Q: What does binary-encounter-Bethe (BEB) theory on Hartree-Fock orbitals with an ωB97M-V threshold give for gaseous InMe2(dmp) (name: (3-dimethylaminopropyl)dimethylindium (DADI)) (remark: not checked against measurements)?
A: The maximum total EI cross section is 25.4 Å² and the electron energy at the ionization cross section maximum is 76 eV.

Q: What does r2SCAN+rVV10 give for the etch step HBr(g) → Br (on 1 Ir) + H (on 1 O) (HBr splitting its H-Br bond, starting over Ir and O) on Ir(111), with a quarter layer of O in fcc hollows (2×2) (1.02 nm² slab cell)?
A: The change in zero-point energy on adsorption, before reaction is 0.03 eV and the difference in zero-point vibrational energy between the product and the separated reactants is 0.14 eV.